[r²SCAN] titanium indium carbide (Ti2InC) (space group No. 194), (11-20) face, 6.2 Å film: D(E) averaged from about 0.2 eV below to about 0.2 eV above E_F = 0.763 states/eV per atom
[LDA] NbSiC2 (space group No. 186), (10-10) face, 13.7 Å film: D(E) averaged from about 0.2 eV below to about 0.2 eV above E_F = 0.416 states/eV per atom